Computed values

Zr3CoPd2Ge3 [Amm2] was studied in MACE-MPA-0 (machine-learned potential) (remark: without LO-TO splitting), where its top zone-centre optical mode equals 237 cm-1.
Nb2MnIn [P4/mmm] (-1% biaxial strain in the (001) plane) was studied in WC, where its average DOS within approximately ±0.2 eV of the Fermi level equals 0.767 states/eV per atom and its average band velocity magnitude at E_F equals 3.380 10⁵ m/s.